First-principles data

orthorhombic LaPtSi2 (#63) by PET-MAD-S 1.6 (machine-learned potential) → modulus of rigidity (Hill average) 50.44 GPa, Young's modulus E in the Hill approximation 129.5 GPa, ν (Hill average) 0.283, isotropic aggregate VP 4.505 km s⁻¹, isotropic aggregate VS 2.476 km s⁻¹, θD^el 304.3 K
orthorhombic In9GaSnPb (#25) by DFT (PBEsol) → formation energy per atom 0.0 eV per atom
monoclinic Au4Ag2Cd2Sn (#12) by r2SCAN+SOC (remark: doubtful: it includes the strain energy of another functional's geometry) → Au4Ag2Cd3–Au4Ag2Sn3 mixing energy (C2/m endmembers as reference) 7.845 meV atom⁻¹
hexagonal Ca2Pd6Ge3(10-10) (#189), 18.9 Å film by WC (remark: doubtful: it includes the strain energy of another functional's geometry) → specific surface energy 1.1 J/m²
Nb2WAlC2 (P63mc), neutral C vacancy (next to 6 Nb), 48-atom cell by hybrid DFT (HSE06) → DOS near EF (about ±0.4 eV) 0.325 states/eV per atom
Y5RhAu4 (P4/mmm) by DFT (r2SCAN) → mean atomic volume 22 Å3/atom
tetragonal Cs2SbOF5 (#107) by hybrid DFT (HSE06) → formation energy per atom -2.5 eV per atom
orthorhombic Zr3Ni4BiAsSb2 (#23) by hybrid DFT (HSE06) → theoretical energy band gap 0.7 eV
TiIrGe (P63/mmc), Ta substituting for Ti, 1 in 12 by HSEsol → DOS near EF (about ±0.4 eV) 0.440 states/eV per atom
Mg2Sc2Co (I4/mmm) by DFT (PBEsol) → DOS near EF (about ±0.4 eV) 0.633 states/eV per atom, near-EF spin polarization 0.57 %, largest on-site spin moment 0.691 μB
Ba2BiSbO6 (C2/m) by hybrid DFT (HSE06) → theoretical minimum direct band gap 4.001 eV
monoclinic BaLa5Sb6 (#12), K-for-La substitution (site 3 of 3), 1 in 15 by HSE03 → DOS near EF (about ±0.4 eV) 0.534 states/eV per atom